Calculated properties

Within hybrid DFT (HSE06), La on Al's site next to Mg on Al's site in α-Al2O3 (R-3c) (charge 0, spin 1/2, about C1 symmetry, nucleus: O with 4 Al at 1.86 to 1.99 Å, 2.74 Å from the atom with the most spin) is found to have an integrated p spin density inside the atomic PAW sphere of 0.019 electrons.